Computed values

| Crystal | Space group | Method | Result |
|---|---|---|---|
| Co7Fe | Im-3m, no. 229 | r2SCAN | μ_Fe 3.00 Bohr magnetons |
| RbK3(O2)3 | R-3c | r2SCAN | μ_O 0.23 Bohr magnetons |
| CoVTi2 | Fm-3m, no. 225 | r2SCAN | μ_Ti 0.11 Bohr magnetons; μ_V 1.97 Bohr magnetons; μ_Co -0.94 Bohr magnetons |
| FeAg2TeO6 | P2_1/c, no. 14 | r²SCAN+U | μ_Ag 0.24 Bohr magnetons |